compound	symmetry	case	theory	remark	result
3C-SiC	F-43m	Cu atom occupying a Si lattice site	DD-RSH-CAM	-	shortest Cu–C bond length, q = -2 2.02 Å; copper displacement from the lattice site in the -2 charge state 0.01 Å
a-SiO2/β-Ga2O3(-201)	-	mean line of the regular Ga atoms inside the β-Ga2O3 in a stack	HSE06 ΔSCF	one small model of the interface	difference of the Ga 2p binding energy from that of gaseous GaCl3 (the solid's counted from the valence band maximum of β-Ga2O3, and the gas's from the vacuum level) -11.43 eV
amorphous In-Ga-Zn oxide (In:Ga:Zn = 1:3:2)	-	Ga atom (bonded to 4 O; 2.79 Å from the defect) at interstitial H (charge -1; as a hydroxyl; nearest metals Zn at 2.4 Å, In at 2.7 Å, In at 2.8 Å, Ga at 2.8 Å and Ga at 3.0 Å)	HSE06 on r2SCAN geometries	such values missed their lab check; a learned potential made the glass; it may ionize in a larger cell; metals trap two of the electrons, and in HSE06 such forms are almost never as stable as charge +1	C_Q(⁷¹Ga) 32.2 MHz
the transition state of the gas-phase ligand exchange WF6 + SiH(CH3)3 → WHF5 + SiF(CH3)3	-	singlet path	ωB97X-D3(BJ)	-	magnitude of the imaginary wavenumber 168 cm⁻¹; length of the extra tungsten-silicon bond connecting the two reaction partners 3.10 Å; W–Si Mayer BO (additional inter-reactant bond) 0.15; sum of Hirshfeld atomic charges Σq over the fragment from reactant 1 -0.18 e